Computed values

Formula & Symmetry & Case & Method & E_ord (MLIP energies, cells relaxed with the MLIP and not DFT) [meV/atom] \\
\hline
BaAuSi & P-6m2 & pair: Au Si & a learned potential, in random cells that it relaxed and DFT didn't & 10 \\
Sc2Zr2MoTc7 & R3m & pair: Mo Tc & a learned potential, in random cells that it relaxed and DFT didn't & 0.0 \\